Q: What does DFT-r2SCAN give for Ru solute at the CSL-matched Ir(111)‖Ti(0001) interface (one solute atom per 1.02 nm², with Ti strained 2.7% and 2.7% to fit a 16:13 surface-cell match at 13.9° rotation) (remark: this method missed its lab check; an idealized interface, with no sites tried inside the Ti; the interface's composition is only metastable; a lower structure may exist; the conductor would break within itself first)?
A: The Rice-Wang embrittlement energy per solute atom, signed negative for embrittlers and positive for cohesion enhancers, solute ending up on the Ir fracture surface is -0.14 eV and the change in the Griffith work of interfacial separation due to the solute (solute on the Ir fracture surface) is -0.02 J/m2.

Q: What does DFT-r2SCAN give for an Mn atom replacing Mo at the coincident-lattice interface between tetragonal MoSi2(110) and the O-terminated (0001) face of α-quartz SiO2 (A = 1.59 nm² per solute, coincidence lattice of 9:7 surface meshes, azimuthal rotation 19°, SiO2 strained by 4.4% and 4%) (remark: this method missed its lab check; an idealized interface, with no sites tried inside the SiO2; the partner has distorted; the conductor would break within itself first; the fracture surfaces are metastable; the bare oxygen-rich face may have a lower form)?
A: The Rice-Wang change in work of separation per solute atom, solute on the MoSi2 fracture surface (negative if embrittling) is -0.33 eV and the solute-induced change in the work of separation per unit area, with the solute left on the MoSi2 fracture surface is -0.03 J/m2.

Task: estimate the DFT-PBEsol result for C substituting for Si at the coincidence interface of tetragonal MoSi2(110) with N-terminated WC-type TaN(0001) (one solute atom per 0.71 nm², matched at 4:9 surface cells, rotated by 0.1°, TaN strained by 2.8% and 2.5%) (remark: the same calculation in r2SCAN missed its lab check; an idealized interface, with no sites tried inside the TaN; the fracture surfaces are metastable).
Answer: Rice-Wang change in work of separation per solute atom, solute on the MoSi2 fracture surface (negative if embrittling) -1.85 eV

Task: estimate the RPBE result for Ta substituting for Al at the Σ3 (112)[1-10] symmetric tilt grain boundary in CsCl-type RhAl (one solute atom per 0.87 nm²) (remark: not checked against measurements).
Answer: Rice-Wang embrittlement energy per solute atom, signed negative for embrittlers and positive for cohesion enhancers, solute not redistributed after cleavage 0.60 eV

Q: What does DFT-r2SCAN give for sigma-5 (310)[001] symmetric tilt grain boundary in fcc Cu with Re impurity (solute coverage of one atom per 0.81 nm²) (remark: only its sign was checked against measurements)?
A: The Rice-Wang embrittlement energy per solute atom, signed negative for embrittlers and positive for cohesion enhancers, solute not redistributed after cleavage is 1.32 eV and the areal change in separation energy caused by the solute, with no solute rearrangement to other sites on the fracture surface is 0.26 J/m2.

Q: What does RPBE give for theta-phase CuAl2, (112)[1-10] symmetric tilt GB, Mo on Cu site (solute coverage of one atom per 0.83 nm²) (remark: not checked against measurements; the fracture surfaces are metastable)?
A: The solute-induced change in the work of separation per solute atom in the Rice-Wang model, lowest-energy site on either fracture surface (negative = embrittling) is 0.07 eV.

Q: What does DFT-r2SCAN give for Cu in place of Al at the NiAl(110) / TaN(0001) (WC-type, Ta-terminated) coincidence interface (A = 1.51 nm² per solute, coincidence lattice of 13:20 surface meshes, azimuthal rotation 16.1°, TaN strained by 1.5% and -0.6%) (remark: this method missed its lab check; an idealized interface, with no sites tried inside the TaN; the host has moments that may be an artifact; the conductor would break within itself first)?
A: The Rice-Wang change in work of separation per solute atom, solute on the TaN fracture surface (negative if embrittling) is 1.85 eV and the solute-induced change in the work of separation per unit area, with the solute left on the TaN fracture surface is 0.20 J/m2.

Q: What does DFT-r2SCAN give for P substituting for Co at the coincidence interface of Si-terminated CoSi2(111) with N-terminated wurtzite AlN(000-1) (A = 1.10 nm² per solute, coincidence lattice of 9:13 surface meshes, azimuthal rotation 13.9°, AlN strained by 0.7% and 0.7%) (remark: this method missed its lab check; an idealized interface, with no sites tried inside the AlN; the conductor would break within itself first)?
A: The Rice-Wang change in work of separation per solute atom, solute on the CoSi2 fracture surface (negative if embrittling) is -1.44 eV and the solute-induced change in the work of separation per unit area, with the solute left on the CoSi2 fracture surface is -0.21 J/m2.